DFT results

According to HISS, interstitial C near the interface of SiO2 on 4H-SiC(1-100) (6.2 Å into the 4H-SiC from interface 2, bonded to 1 C + 2 Si at charge +2, bonded to 4 Si at charge -2) (remark: one site in one model; its depth differs with its charge; the same calculation in HSE06 missed its lab check) has a transition level above valence band of 4H-SiC (0/-1) of 2.82 eV.